{"compound": "O3-NaScO2", "space_group": "R-3m, No. 166", "method": "DFT (r2SCAN)", "structural energy difference, chalcopyrite-type minus given structure [meV atom⁻¹]": 201}
{"compound": "Sr2AuSb", "space_group": "Fm-3m, No. 225", "method": "hybrid DFT (HSE06)", "theoretical band gap [eV]": 0.85}
{"compound": "LaIr2Ga3", "space_group": "Cmcm, No. 63", "system": "(110)-oriented surface", "method": "DFT (r2SCAN)", "work function Φ [eV]": 3.51}
{"compound": "YV6Sn6", "space_group": "P6/mmm", "system": "(10-11) surface", "method": "r2SCAN+rVV10", "surface formation energy [J/m^2]": 1.76}